We ran r²SCAN on NaTl2PO4 in P2_1/m, no. 11 and found that its density is 6.69 g/cm³, its energy above competing phases is 16 meV/atom and its cohesive energy is 4.38 eV/atom. We ran r²SCAN on CaNi2 in P6_3/mmc, no. 194 and found that its density is 5.75 g/cm³, its energy above competing phases is 26 meV/atom, its cohesive energy is 3.89 eV/atom and its states at Fermi level is 0.74 per eV per atom. When Rb2AgSbCl6 in R-3, no. 148 is calculated with r2SCAN+rVV10, the density is 3.53 g/cm³, the energy above competing phases is 9 meV/atom and the cohesive energy is 3.08 eV/atom. When ThPBr in R-3m, no. 166 is calculated with r2SCAN+D4, the density is 6.10 g/cm³ and the energy above competing phases is 169 meV/atom. When LuOs2Si2 in I4/mmm, no. 139 is calculated with r2SCAN+rVV10, the density is 12.58 g/cm³, the energy above competing phases is -80 meV/atom, the cohesive energy is 7.01 eV/atom and the states at Fermi level is 0.53 per eV per atom. We ran r²SCAN on CoB in Cmcm, no. 63 and found that its density is 7.59 g/cm³, its energy above competing phases is 20 meV/atom, its cohesive energy is 5.73 eV/atom and its states at Fermi level is 0.31 per eV per atom. In experiments on CoB (Pnma), the density is 7.25 g/cm³ (291 K). We ran r2SCAN+rVV10 on Y3H5Se in P4/nmm, no. 129 and found that its density is 4.83 g/cm³, its energy above competing phases is 40 meV/atom, its cohesive energy is 4.12 eV/atom and its states at Fermi level is 0.14 per eV per atom. When Tm6ReO12 in R-3 is calculated with r²SCAN, the density is 9.53 g/cm³ and the energy above competing phases is -12 meV/atom. When Li3AgCl4 in Cm, no. 8 is calculated with r²SCAN, the density is 2.27 g/cm³ and the energy above competing phases is 54 meV/atom. When LiAlGeO4 in Imma is calculated with r²SCAN, the density is 4.35 g/cm³, the energy above competing phases is 8 meV/atom and the cohesive energy is 5.42 eV/atom. We ran r²SCAN on ZrGaSn in I4/mmm and found that its density is 7.26 g/cm³, its cohesive energy is 4.33 eV/atom and its states at Fermi level is 0.478 per eV per atom. We ran r²SCAN on Rb2LiYF6 in Fm-3m, no. 225 and found that its density is 4.08 g/cm³ and its cohesive energy is 4.85 eV/atom.